DFT results

Within HSE06@PBE, Na2PNbS6 [R3] is found to have a theoretical energy gap of 1.37 eV.
The (001) surface of FeB-type TiSi [Pnma] (9.9 Å film) was studied in LDA (remark: doubtful: it includes the strain energy of another functional's geometry), where its E_surf equals 2.83 J m-2.
Within LDA, the (010) surface of PtPdGe2 [Pmn21] (17.2 Å film) is found to have a WF of 4.93 eV.
A nanosheet of HfZrSe4 [P2/c] (2-layer slab) was studied in HSE06@PBE, where its conduction band minimum below the vacuum level equals 4.70 eV.
Within BLYP, a neutral Sn vacancy in SnGe6Si [P3m1] (32-atom cell) is found to have a mean density of states in a window of roughly ±0.4 eV centred on E_F of 0.200 states/eV per atom.
Within PBE, a bismuth-for-tungsten substitution (Bi_W) in NbWSe3Te [P3m1] (1 in every 4 substituted) (remark: doubtful: it includes the strain energy of another functional's geometry) is found to have an energy of substitution of 3.16 eV.
An arsenic-for-selenium substitution (As_Se) in chalcopyrite CuGaSe2 (6.25% As doping, +1.2% biaxial strain in the (001) plane) was studied in PBEsol, where its unit cell dimension a equals 5.657 angstrom, its unit-cell parameter c equals 10.97 angstrom, its average distance from the impurity site to the 4 nearest atoms equals 2.380 angstrom and its ΔV_atom/V_atom equals 0.127 %.
Na4Sb4Se7S [R3m] was studied in PW91, where its effective mass of electrons equals 0.18 m_e.